Calculated properties

Ta2V3Si4 [P21/c] by r2SCAN -> magnetic moment 0.00 μB/atom
orthorhombic strontium plutonium sulfide (SrPu2S4) [Cmcm, no. 63] by r2SCAN+rVV10 -> magnetic moment 0.00 μB/atom
rhombohedral potassium hexafluoroplatinate(V) [R-3m, no. 166] by r2SCAN -> magnetic moment 0.12 μB/atom
Cs2RbCrH6 [Fm-3m] by r2SCAN -> magnetic moment 0.00 μB/atom
orthorhombic cadmium indium chromium sulfide (CdInCrS4) [Imma, no. 74] by r2SCAN -> magnetic moment 0.00 μB/atom
orthorhombic intermetallic ZrMnGa [Amm2, no. 38] by r2SCAN -> magnetic moment 0.00 μB/atom
La4CoGa [C2/c] by r2SCAN -> magnetic moment 0.13 μB/atom
cubic B12Ba2H12 [Fm-3, no. 202] by r2SCAN -> magnetic moment 0.03 μB/atom
cubic cesium zinc manganese chloride (Cs2ZnMnCl6) [Fm-3m, no. 225] by r2SCAN+U+rVV10 -> magnetic moment 0.00 μB/atom
Tl2Sc2USe6 [C2/m] by r2SCAN+rVV10 -> magnetic moment 0.18 μB/atom
tetragonal niobium iron silicide (Nb4FeSi) [I422, no. 97] by r2SCAN -> magnetic moment 0.00 μB/atom
tetragonal intermetallic Ir2NiGa [P4/mmm, no. 123] by r2SCAN -> magnetic moment 0.00 μB/atom
hexagonal hafnium iron silicide (Hf6FeSi2) [P-62m, no. 189] by r2SCAN -> magnetic moment 0.26 μB/atom
orthorhombic intermetallic La2Mg4CoRh [Amm2, no. 38] by r2SCAN -> magnetic moment 0.18 μB/atom
SrCoAsO6 [P312] by r2SCAN+U -> magnetic moment 0.00 μB/atom
cubic intermetallic CoIn4 [Im-3m, no. 229] by r2SCAN -> magnetic moment 0.25 μB/atom
FeScF6 [R-3] by r2SCAN+U -> magnetic moment 0.00 μB/atom
La2CoIrO6 [P21/c] by r2SCAN+U -> magnetic moment 0.40 μB/atom
cubic calcium rhodium boride (Ca8Rh4B) [Fd-3m, no. 227] by r2SCAN -> magnetic moment 0.02 μB/atom
cubic strontium protactinium oxide (Sr6PaO8) [Fm-3m, no. 225] by r2SCAN -> magnetic moment 0.00 μB/atom
rhombohedral ClFINp [R3m, no. 160] by r2SCAN+rVV10 -> magnetic moment 1.00 μB/atom
monoclinic strontium indium germanide (Sr4InGe) [C2/c, no. 15] by r2SCAN -> magnetic moment 0.02 μB/atom
Ta6WFe [I4/mmm] by r2SCAN -> magnetic moment 0.00 μB/atom
trigonal bismuth vanadium telluride (Bi4VTe7) [P-3m1, no. 164] by r2SCAN+rVV10 -> magnetic moment 0.25 μB/atom